Calculated properties

formula  symmetry  case  theory  strain normal to the (001) plane [%]
YScV2O8  I-4, tetragonal  (001) plane strained biaxially by -0.75%  r2SCAN  0.724
Nb4Mn  I4/m  +1% biaxial strain in the (001) plane  r2SCAN  -0.973
CaAgZnSi2  I-4m2, tetragonal  (001) plane strained biaxially by +1.5%  r2SCAN  -0.898
Cu2ZnHfS4  I-42m, tetragonal  (001) plane strained biaxially by -0.8%  r2SCAN  1.113
θ-MnN  -  (001) plane strained biaxially by +1.6%  r2SCAN  -0.777
ordered Mg0.2Hg0.8Se0.8Te0.2  I-4m2, tetragonal  (001) plane strained biaxially by +3.6%  r2SCAN  -5.771
LaAgMo2O8  I-4  +3% biaxial strain in the (001) plane  r2SCAN  -2.765
AuPt2Zn  I-4m2  -3% biaxial strain in the (001) plane  r2SCAN  4.686
LaCo2B2  I4/mmm, tetragonal  (001) plane strained biaxially by -1%  r2SCAN  0.860
Ni2B  I4/mcm, tetragonal  (001) plane strained biaxially by +1%  r2SCAN  -0.909
WCo3Al2  P4/mmm, tetragonal  (001) plane strained biaxially by -0.75%  r2SCAN  0.637
La3ZnIn2  P4/mmm, tetragonal  (001) plane strained biaxially by +0.75%  r2SCAN  -0.890
Y2SiMoO8  I-4  +2.4% biaxial strain in the (001) plane  r2SCAN  -1.840
ordered Ba3In0.5Ga0.5O5  I-42m, tetragonal  (001) plane strained biaxially by +3%  r2SCAN  -2.591
Ba3PtO4  I4/mmm  +1% biaxial strain in the (001) plane  r2SCAN  -0.522
ordered AlAs0.5Sb0.5  P-4m2, tetragonal  (001) plane strained biaxially by -2.4%  r2SCAN  2.217
CaWO4  I41/a, tetragonal  (001) plane strained biaxially by -0.75%  r2SCAN  0.551
ordered Sc0.5Al0.5N  P4/mmm, tetragonal  (001) plane strained biaxially by +1.2%  r2SCAN  -0.796
Cs2SeI4  I4/mmm, tetragonal  (001) plane strained biaxially by +2.4%  r2SCAN  -1.969
ordered Mg0.5Cd0.25Zn0.25O  I-42m, tetragonal  (001) plane strained biaxially by +2.4%  r2SCAN  -4.115
Co4CuAgAl2  Cmmm  +3% biaxial strain in the (001) plane  r2SCAN  -2.154
GaAl2P3  I-4m2, tetragonal  (001) plane strained biaxially by +1%  r2SCAN  -0.943
Co4Rh  I4/m, tetragonal  (001) plane strained biaxially by +2%  r2SCAN  -2.709
SnSi6C  P-42m  +1.2% biaxial strain in the (001) plane  r2SCAN  -1.076
ZnIn2Se4  P-42m, tetragonal  (001) plane strained biaxially by +2%  HSE06  -2.260
Ti2Pt2GeSi  P-4m2  +2.4% biaxial strain in the (001) plane  r2SCAN  -2.688
GaAl2PAs2  I-4m2, tetragonal  (001) plane strained biaxially by +1.2%  PBEsol  -1.214
VTl2F4  I4/mmm, tetragonal  (001) plane strained biaxially by +1.6%  r2SCAN  -1.460
AgAlSiS4  I-4  +0.5% biaxial strain in the (001) plane  r2SCAN  -0.649
AlBAs2  P-4m2  -0.5% biaxial strain in the (001) plane  r2SCAN  0.309
chalcopyrite ZnSiN2  -  (001) plane strained biaxially by -1%  r2SCAN  1.080
Al3NAs2  I-4m2  +3% biaxial strain in the (001) plane  r2SCAN  -3.526